Simulation summary

With DFT (r2SCAN), we obtain for Si: the Si(001) surface with 1 N, 1 O and 1 Si added, structure 6b627e an energy relative to the starting structure of 0.39 eV.